First-principles data

1. an O vacancy with added N near the interface of amorphous Al2O3 on amorphous InGaZnO4, 5.1 Å into the amorphous Al2O3 from interface 2: DFT-r2SCAN (remark: one site in one model; includes a wider rearrangement of the stack; the same calculation in HSE06 missed its lab check) (+2/+1) charge transition level above the VBM of amorphous InGaZnO₄ 1.22 eV, (+2/0) charge transition level above the VBM of amorphous InGaZnO₄ 1.17 eV, (+1/0) charge transition level above the VBM of amorphous InGaZnO₄ 1.12 eV
2. an O vacancy near the interface of amorphous SiO2 on amorphous InGaZnO4 (model 2), 3.0 Å into the amorphous SiO2 from interface 2, at a site bonded to 2 Si: TASK (remark: one site in one model; a nearby site is lower; a lower state of another sort isn't counted; the same calculation in HSE06 missed its lab check) (+2/0) charge transition level above the VBM of amorphous InGaZnO₄ 2.16 eV